DFT results

formula  space group  system  theory  work function φ [eV]
CaCu2Si(10-10) surface  P63/mmc  10.5 Å film  PBEsol  3.5
BaZnIn4(110) surface  Cmcm  4.5 Å film  r2SCAN  3.3
UReB4(010) surface  Cmmm  4.6 Å film  HSE06  3.2
Pt2B  -  film, in (010) orientation,, about 8 Å thick  PBEsol  5.1